Formula  System  Theory  Angle between two H–Ge bonds at the central hydrogen atom [degrees]
Ge  H_i, at the measured lattice, charge +1, D3d symmetry, atom: the defect's H, with 2 Ge as neighbours  DFT-r2SCAN  180